DFT results

## Ga3Al3P4N2 (P3m1)
PBEsol+SOC results
bulk modulus B_0: 103 GPa

## MnPt3Co2 intermetallic (No. 6), on the lattice of MnFe3Co2
r2SCAN results
D(E) averaged from about 0.2 eV below to about 0.2 eV above E_F: 0.598 states/eV per atom
spin polarization around the Fermi energy: -32.80 %
largest atomic spin magnetic moment: 3.441 μB

## PbHf5C3Ge3 (P3m1)
LDA results
D(E) averaged from about 0.4 eV below to about 0.4 eV above E_F: 0.542 states/eV per atom

## ordered GeSe0.5Te0.5, 2D sheet, +1.5% uniaxial strain along a shortest lattice vector
HSE12s results
conduction-band effective mass: 0.10 m_e

## HfFe4Al8 intermetallic (No. 139), at 2.5 GPa
r2SCAN results
D(E) averaged from about 0.4 eV below to about 0.4 eV above E_F: 0.424 states/eV per atom
spin polarization around the Fermi energy: -23.55 %
largest atomic spin magnetic moment: 1.792 μB

## As1 Ga5 In1 Sb5 (No. 156), +2.4% uniaxial strain along [0001]
r2SCAN-L results
strain energy per atom: 2.827 meV/atom
tension-positive uniaxial stress: 2.173 GPa

## Ge1 Pb1 Si1 (No. 164), +2.4% biaxial strain in the (0001) plane, other dimensions held
r2SCAN results
average distance from each atom to its closest neighbor: 2.532 Å
shortest Pb–neighbor distance in the first coordination shell: 2.833 Å
longest Pb bond length in the first coordination shell: 2.833 Å

## LiTiNO (Pmmn)
LDA results
remark: doubtful
conduction-band effective mass: 0.82 m_e

## F1 O1 Sm1 (No. 129)
PBEsol results
D(E) averaged from about 0.2 eV below to about 0.2 eV above E_F: 2.482 states/eV per atom
spin polarization around the Fermi energy: 100 %
largest atomic spin magnetic moment: 5.001 μB

## cobalt silicide (CoSi2) (No. 58)
MACE-MPA-0 (machine-learned potential) results
E_form: -0.21 eV/atom
measured: CoSi2 (Fm-3m): formation enthalpy -102.93 kJ/mol

## thallium gallium aluminum oxide (TlGaAl3O8) (No. 8)
LAK results
remark: doubtful: the average over energy may be far from the value at the Fermi level itself, and can even change the other way
D(E) averaged from about 0.4 eV below to about 0.4 eV above E_F: 0.416 states/eV per atom

## Al1 As1 S1 Se3 (No. 1)
HISS results
theoretical lowest direct bandgap: 2.646 eV

## cobalt tin oxide (CoSnO3) (No. 148)
PET-OMat-S (machine-learned potential) results
cell volume per atom: 11.8 Å³ per atom

## magnesium vanadium oxide (MgV5O12) (No. 5)
HSE12s results
largest atomic spin magnetic moment: 2.305 μB

## Al7 As1 Sb6 (No. 119)
r2SCAN results
conduction-band effective mass: 0.25 m_e

## HfNbAg intermetallic (No. 107)
r2SCAN results
cell volume per atom: 18.9 Å³ per atom